First-principles data

Task: estimate the LDA result for a neutral S vacancy (site 6 of 8) in trigonal HfTi₂SnS₈ (space group No. 156) (36-atom supercell) (remark: doubtful: the moment doesn't fit the electron count, so bands are partly filled on this k-mesh).
Answer: net spin moment of the cell 1.772 μB and largest spin moment on one atom 0.492 μB

Q: What does r²SCAN give for Mn substituting for Ag (3-fold site) in Ag2SiS3 (space group P21/c) (1 in 8)?
A: The net spin moment of the cell is 4.083 μB and the largest spin moment on one atom is 3.913 μB.

Q: What does HSE06 give for a (0001)-oriented hexagonal Pd₂Sn₃ surface (space group No. 194) (6.5-Å-thick slab) (remark: doubtful: it includes the strain energy of another functional's geometry)?
A: The surface energy is 0.83 J/m².

Q: What does r²SCAN give for tetragonal RuPtAl₂ (space group No. 123)?
A: The volume is 13.6 Å³ per atom.

Q: What does HSE12s give for orthorhombic CdSnHg₂Se₄ (space group No. 31)?
A: The calculated band gap is 1.37 eV.

Task: estimate the PBEsol+DMFT result for a (1 0 0)-oriented tetragonal CuFeSb surface (space group No. 129) (7.7-Å-thick slab).
Answer: calculated band gap 0.00 eV

Q: What does optPBE-vdW give for a neutral N vacancy (site 2 of 3) in trigonal Ti₂CrN₃ (space group No. 164) (48 atoms per supercell, pure elements as reference) (remark: doubtful: it includes the strain energy of another functional's geometry)?
A: The formation energy is 2.00 eV.

Q: What does WC give for a neutral Ge vacancy (site 1 of 3) in trigonal ordered Sn₀.₅Ge₁.₅C (space group No. 156) (24-atom supercell)?
A: The density of states within about 0.4 eV of the Fermi level is 0.217 states/eV per atom.

Task: estimate the PBEsol result for tetragonal Co₅Ni₄ (space group No. 139).
Answer: lattice constant a 7.341 Å and lattice constant c 3.468 Å

Task: estimate the r²SCAN result for a neutral Hf vacancy (next to 2 Hf and 7 Ir) in orthorhombic Hf₄Ir₃Cu (space group No. 25) (32 atoms per supercell, pure elements as reference).
Answer: formation energy 4.26 eV

Q: What does r²SCAN give for Pt5Cu (space group P4/mmm)?
A: The formation energy is -0.05 eV per atom.

Q: What does PBEsol give for a slab cut parallel to the (100) plane of Hf₅In₂ (roughly 13 Å in thickness, a {211} face of the cubic parent, outermost hafnium substituted with zirconium)?
A: The mean distance to the nearest neighbour is 3.000 Å, the height between the outermost atoms is 11.34 Å and the distance from a replaced site to the nearest atom of the rest of the film is 2.934 Å.